DFT results

1. anatase-type O2Sn: DFT-PBE calculated min. direct gap 1.954 eV [experiment: O2Sn (P42/mnm): band gap 3.6 eV (bulk)]
2. Ca2HSb (P-6m2), P = 6 GPa: HSE06@PBE calculated band gap 2.1 eV
3. Cd4Mg2S3Se3 (P3m1), P = 2 GPa: DFT (LDA) hole effective mass (harmonic mean over directions) 0.359 m_0
4. beta-cristobalite O2Si (Fd-3m): DFT-PBE formation energy -2.8 eV/atom [experiment: formation enthalpy -905.5 kJ/mol (high cristobalite, 298 K)]